AlCl3, tin incorporated on the aluminum sublattice in a sheet, 1 in every 8 substituted; PET-OMat-S+D3(BJ) (machine-learned potential); substitution energy 2.97 eV
Sn2ReMoS8 (P1, triclinic), antimony incorporated on the tin sublattice (site 1 of 2), 1 in every 6 substituted; optB88-vdW (remark: doubtful: it includes the strain energy of another functional's geometry); substitution energy 0.55 eV
GaTi2 (I4/mmm, tetragonal), silicon incorporated on the gallium sublattice, 1 in every 9 substituted; HSE06 hybrid DFT; substitution energy -0.23 eV
VSiC2 (P3m1), Bi substituting for Si (site 2 of 3), 1 in 12; DFT (PBEsol); substitution energy 3.69 eV
SnZnCuAgSe4 (I-4, tetragonal), germanium incorporated on the tin sublattice, 1 in every 4 substituted; r2SCAN meta-GGA; substitution energy 0.44 eV
InAl3As3Sb (Pm), Zn substituting for Al (next to 4 As), 1 in 12; r2SCAN+D3(BJ)-ATM; substitution energy 1.05 eV
ScAgSnS4 (Imma), Se substituting for S (next to 1 Ag, 1 Sc and 2 Sn), 1 in 16; r2SCAN+SOC (remark: doubtful: it includes the strain energy of another functional's geometry); substitution energy 0.24 eV
ZnRhHfSc (F-43m, cubic), iron incorporated on the rhodium sublattice, 1 in every 8 substituted; r2SCAN meta-GGA; substitution energy 1.92 eV
Sr2RuAlO6 (Fm-3m), Ba substituting for Sr, 1 in 8; HSE06 hybrid DFT (remark: not the ground state; doubtful: it includes the strain energy of another functional's geometry); substitution energy 0.43 eV
D019 Ir3W, magnesium incorporated on the iridium sublattice, 1 in every 18 substituted; DFT-LDA (remark: doubtful: it includes the strain energy of another functional's geometry); substitution energy 0.90 eV
SiO2 (C2/c, monoclinic), niobium incorporated on the silicon sublattice (site 1 of 2), 1 in every 18 substituted; MS0 (remark: doubtful: it includes the strain energy of another functional's geometry); substitution energy 2.27 eV
AlGa2InP4 (P3m1, trigonal), tin incorporated on the indium sublattice, 1 in every 4 substituted; optB88-vdW (remark: doubtful: it includes the strain energy of another functional's geometry); substitution energy 1.11 eV
L12 AgPt3 (Pm-3m, cubic), rhenium incorporated on the platinum sublattice, 1 in every 24 substituted; OFR2 (remark: doubtful: it includes the strain energy of another functional's geometry); substitution energy 0.62 eV
L12 Ru3Nb, palladium incorporated on the niobium sublattice, 1 in every 8 substituted; r2SCAN+rVV10 (remark: doubtful); substitution energy 2.00 eV
Al2InTi3 (P4/mmm, tetragonal), vanadium incorporated on the titanium sublattice (next to 8 Al and 4 Ti), 1 in every 12 substituted; HSE06 hybrid DFT; substitution energy 0.42 eV
In3BAs2Sb2 (P1, triclinic), iron incorporated on the indium sublattice (site 1 of 3), 1 in every 12 substituted; DFT (PBEsol); substitution energy 1.28 eV